DFT results

r2SCAN+rVV10 gives the (001) surface of NbNi4 in Imma (12.2 Å film) an electron work function of 4.88 eV.

r2SCAN+rVV10 gives a (110)-oriented Ba₂Nb₂O₇ surface in C2/m (thickness t = 6.2 Å) a surface energy γ of 0.59 J/m^2.

MGGAC gives a vanadium atom occupying a Cd lattice site in Cd₂GeAs₄ in Pnma (1/8 substitution) (remark: doubtful: the k-points may have missed a band edge, or a crossing of bands) a calculated largest energy gap near the Fermi level of 0.898 eV and a calculated energy gap between occupied and unoccupied states of 0.898 eV.

HSEsol predicts that a (112̄0)-oriented BaIrIn₂ surface in R3m (thickness t = 4.7 Å) has an electron work function of 2.82 eV.

DFT-PBEsol predicts that RuZn₄ in I4/m has a bulk modulus of 139 GPa.

DFT-r2SCAN gives UIrSn in P6̄2m a DOS near EF (about ±0.2 eV) of 0.833 states/eV per atom, a spin polarisation in the vicinity of the Fermi level of 78.18 % and a largest on-site spin moment of 2.152 μ_B.

PET-OMat-S (machine-learned potential) gives a neutral Mg vacancy defect (VMg) (next to 1 Cu, 2 Ir, 5 La and 4 Mg) in Mg₄La₂IrCu in Amm2 (24 atoms per supercell, pure elements as reference) a defect formation energy of 1.41 eV.

DFT-r2SCAN gives a (001)-oriented scheelite-type cesium pertechnetate surface in I4₁/a (thickness t = 3.5 Å) an EA of 3.50 eV.

DFT-r2SCAN gives a substitutional Pt atom (PtCu) (site 1 of 2) in copper in C2/m (1/27 substitution) a substitution energy of -0.63 eV.

PBEsol+DMFT predicts that a (100)-oriented MnCoZn₂ surface in I4/mmm (thickness t = 5.5 Å) has a largest persistent d-electron local moment in the paramagnet of 3.622 μ_B and an instantaneous d-shell moment (maximum over sites) of 3.722 μ_B.

HSE03 predicts that a (112̄0)-oriented NaCrSe₂ surface in R3m (thickness t = 9.3 Å) has an IP of 4.77 eV.

DFT-r2SCAN predicts that a Ni atom occupying a Pt lattice site (NiPt) (next to 6 Te) in Pt₂Te₃ in R3̄m (1/16 substitution) has a lattice parameter a of 4.011 angstrom, a c of 53.07 angstrom, an average distance from the dopant site to its 6 nearest neighbors of 2.621 angstrom and an atomic volume change ΔΩ/Ω0 of -0.608 %.

DFT (LDA) predicts that a neutral Ni vacancy defect (VNi) (site 3 of 4) in Mn₂PtNi₉ in Cmmm (24 atoms/cell) has a DOS near EF (about ±0.4 eV) of 1.453 states/eV per atom, a spin polarisation in the vicinity of the Fermi level of -12.59 %, a net μ_spin per cell of 22.46 μ_B and a largest on-site spin moment of 3.333 μ_B.

DFT-HSE06 gives the (11-20) surface of RbAgF2 in R-3m (12.3 Å film) (remark: doubtful: it includes the strain energy of another functional's geometry) a surface energy γ of 0.17 J/m^2.

DFT-PBEsol gives a (112̄0)-oriented Mg₆Ir₂Ag surface in P3̄m1 (thickness t = 4.5 Å) a surface energy γ of 0.93 J/m^2.

DFT-r2SCAN gives the (110) surface of Sc3RhGa2 in P4/mmm (4.6 Å film) a DOS near EF (about ±0.2 eV) of 1.082 states/eV per atom.

MEAM (force field) gives TiCo₈ in I4/mmm a modulus of rigidity (Hill average) of 55.51 GPa, a Young's modulus E in the Hill approximation of 152.0 GPa, a stiffness matrix element C11 of 318.6 GPa, a stiffness matrix element C12 of 101.6 GPa, a stiffness matrix element C13 of 160.9 GPa and a stiffness matrix element C33 of 261.6 GPa.

DFT-PBEsol predicts that ZrTi2O6 in C2 has a lattice parameter a of 10.33 angstrom, a lattice parameter b of 5.718 angstrom and a c of 6.393 angstrom.

DFT-r2SCAN gives a neutral La vacancy (site 2 of 2) in LaZnAl in Imm2 (24-atom cell) an average outward displacement of the defect's nearest neighbors of -0.037 angstrom and a max. displacement of host atoms of 0.161 angstrom.

DFT-PBEsol predicts that a (100)-oriented YZn₂Ga₂ surface in P4/nmm (thickness t = 4.1 Å) (remark: doubtful) has a DOS near EF (about ±0.2 eV) of 0.482 states/eV per atom.

B3LYP gives ordered ZnS₀.₂₅Se₀.₇₅ in Amm2 a calculated largest energy gap near the Fermi level of 2.761 eV and a calculated energy gap between occupied and unoccupied states of 2.761 eV.

WC predicts that a (112̄0)-oriented GaSiO₃ surface in P3̄1m (thickness t = 7.0 Å) has an EA of 4.07 eV.

DFT-PBEsol gives a Hf atom occupying a Ta lattice site (HfTa) in TaMnPd₆ in P4/mmm (1/4 substitution) a DOS near EF (about ±0.4 eV) of 0.516 states/eV per atom, a spin polarisation in the vicinity of the Fermi level of 22.14 %, a net μ_spin per cell of 17.68 μ_B and a largest on-site spin moment of 4.036 μ_B.

N12 predicts that Zn substituting for Ga (site 3 of 4) in Ga4AlPSb4 in R3m (1 in 12) has a substitution energy of 0.54 eV.